| Formula | Space group | System | experiment | Theory | Remark | Electron effective mass m* [m₀] |
|---|---|---|---|---|---|---|
| hexagonal La2O3 | P-3m1 | +2.4% shear strain between [0001] and [1-100] | - | WC | doubtful | 1.37 |
| monoclinic In2F3 | No. 12 | - | - | DFT (r2SCAN) | - | 0.63 |
| trigonal Na2SrSe2 | No. 164 | - | - | DFT (PBEsol) | - | 0.21 |
| In3Al4As6Sb | Imm2 | - | - | DFT (r2SCAN) | - | 0.08 |
| orthorhombic BaBiCuTe3 | No. 63 | - | - | DFT (PBEsol) | - | 0.16 |
| orthorhombic AlGaSe3 | No. 25 | - | - | DFT (r2SCAN) | - | 0.22 |
| InGaZnO4 | R3m | -3% biaxial strain in the (11-20) plane | unstrained InGaZnO4 (amorphous): electron mass = 0.34 m_e | GAM | - | 0.20 |
| PbLaBiZrO6 | R3 | - | - | vdW-DF2 | - | 0.99 |
| Ga4AlAs3Sb2 | Imm2 | at 0.5 GPa | - | DFT (r2SCAN) | - | 0.05 |
| hexagonal SrHOBr | No. 186 | - | - | DFT (PBEsol) | - | 0.34 |
| cubic CaTiIrGa | No. 216 | - | - | DFT (PBEsol) | - | 0.96 |
| rhombohedral LaInAl2O6 | No. 155 | - | - | DFT (PBEsol) | - | 0.33 |
| InAl6BN8 | P3m1 | - | - | DFT (r2SCAN) | - | 0.60 |
| cubic MgBe3Se4 | No. 215 | +3% biaxial strain in the (001) plane | - | TASK | - | 0.43 |
| rhombohedral In2Al5P4As3 | No. 160 | - | - | DFT (PBEsol) | - | 0.34 |
| Cd3Be2Se4Te | Imm2 | - | - | hybrid DFT (HSE06) | - | 0.16 |
| monoclinic In2Hf2O7 | No. 12 | on the lattice of Ga2Hf2O7 | - | v2-sregTM | - | 0.42 |
| YGaN2 | P-3m1 | - | - | TASK | - | 0.32 |
| triclinic C2H8ClN5O | No. 2 | -3% uniaxial strain along [001] | - | optB86b-vdW | doubtful | 4.36 |
| tetragonal mercurous iodide | No. 139 | at 1 GPa | - | BEEF-vdW | - | 0.19 |
| hexagonal NaNbTe2 | No. 187 | - | - | DFT (PBEsol) | - | 0.43 |
| monoclinic C28H10F8S4 | No. 14 | - | - | r2SCAN+D3(BJ) | doubtful | 3.74 |
| Cs2TiCl2Br4 | I4/mmm | - | - | BLYP | - | 1.94 |
| trigonal Sr6SbP5 | No. 157 | - | - | DFT (r2SCAN) | - | 0.30 |
| Cs2Hg2Br2I3Cl | Pm | +1.6% uniaxial strain along [001], other dimensions held | - | SOGGA | doubtful: the cell may not be fully relaxed | 0.49 |
| monoclinic C6H14O5 | No. 5 | - | - | r2SCAN+D3(BJ) | doubtful | 3.08 |
| monoclinic YAl2BN4 | No. 10 | - | - | DFT (PBEsol) | - | 0.40 |
| rhombohedral BSiAsN4 | No. 146 | - | - | DFT (PBEsol) | doubtful | 0.92 |
| tetragonal Al7NP6 | No. 119 | - | - | DFT (r2SCAN) | doubtful | 0.43 |
| hexagonal RbBeAs | No. 194 | - | - | r2SCAN+D4 | - | 0.37 |
| trigonal LiRhSe2 | No. 164 | - | - | LDA (VWN) | doubtful | 0.25 |
| NaLiZrF6 | P312 | - | - | DFT (r2SCAN) | doubtful | 5.91 |